{"formula": "tetragonal PdPt3Ba2Ge4", "sg": "P-4m2", "case": "neutral Ba vacancy, 30 atoms/cell", "xc": "rMS-RPBEl", "electronic density of states near the Fermi level (within about 0.4 eV) [states/eV per atom]": 0.529}
{"formula": "trigonal AlSCl", "sg": "P3m1", "case": "2D form, 1 monolayer", "xc": "DFT-r2SCAN", "remark": "doubtful", "electron affinity [eV]": 4.12}
{"formula": "rhombohedral Sc3Y3MgSe8", "sg": "R-3m", "case": "neutral interstitial H, 30 atoms/cell", "xc": "r2SCAN+D3(BJ)-ATM", "electronic density of states near the Fermi level (within about 0.4 eV) [states/eV per atom]": 0.298}
{"formula": "cubic Rh2Pu", "sg": "Fd-3m", "case": "neutral Rh vacancy, 24 atoms/cell", "xc": "DFT-r2SCAN", "electronic density of states near the Fermi level (within about 0.4 eV) [states/eV per atom]": 1.640, "spin polarization around the Fermi energy [%]": 72.55, "total spin moment m_s of the cell [Bohr magnetons]": 38.86, "max. atomic spin moment m_s [Bohr magnetons]": 5.195}